[r2SCAN meta-GGA] In₂Ag₂Ba [Pnma, #62], (011) facet: surface energy = 0.74 J m-2
[r2SCAN meta-GGA] GdTiO3 [Pnma], (301) surface: surface energy = 1.47 J m-2